DFT results

Q: What does r²SCAN-D4/SMD//B3LYP-D4 give for the Ge-Ge bond scission of the Ge model cluster Ge(GeH₃)₃-GeH₃ by F⁻ in the presence of NH₄⁺ in water (3 further explicit waters, etchant at 1 mol/L, its parts already together, direct path with no adduct) (remark: this method missed its lab check; ωB97M-V's barriers for Ge and SiGe are far above those from measured etch rates)?
A: The Gibbs energy barrier at 25 °C (largest rise from the reactants or any minimum reached first) is 164.7 kJ/mol and the log10 of the Eyring rate per bond in s⁻¹ (25 °C, 1 mol/L of preassociated etchant) is -16.1.

Q: What does DFT (r2SCAN) give for an O atom (bonded to 3 In; 2.67 Å from the defect) at an O vacancy with one H 2.3 Å away (charge +1; as H on metal; the missing O was bonded to 1 In, 1 Ga and 2 Zn; the metals nearest to the vacant site are Ga at 2.0 Å, Zn at 2.2 Å, Zn at 2.4 Å, In at 3.0 Å and Ga at 3.1 Å) in non-crystalline InGaZnO₄ (remark: such values missed their lab check; a learned potential made the glass)?
A: The quadrupole coupling C_Q of ¹⁷O is 4.87 MHz and the field-gradient asymmetry η is 0.53.

Task: estimate the hybrid DFT (HSE06) result for an O vacancy near the interface of SiO₂ on the polar faces of Al₀.₂₅Ga₀.₇₅N (3.6 Å into the amorphous SiO2 from interface 1, the metal face, (0001), of Al0.25Ga0.75N against SiO2, at a site bonded to 2 Si) (remark: one site in one model; this method missed its lab check).
Answer: effective correlation energy U (charge +1) 0.49 eV

Task: estimate the rev-vdW-DF2 result for Co_3 cluster on β-Si₃N₄(101̄0) with 4.5 NH₂ and 4.5 NH groups per nm² (lowest form found, unreacted with the surface) (remark: the same calculation in r2SCAN+rVV10 missed its lab check; may include a change of the surface itself; an atom lies within the surface; the flat form isn't level).
Answer: binding energy per atom against isolated adatoms (positive if bound) 1.48 eV, energy to detach one atom as an isolated adatom 2.28 eV, energy per atom relative to the bulk metal 2.52 eV and binding energy per atom against free atoms (positive if bound) 2.65 eV